Within DFT-r2SCAN, Sb on ZnS(110) is found to have an interface energy of 0.649 J/m².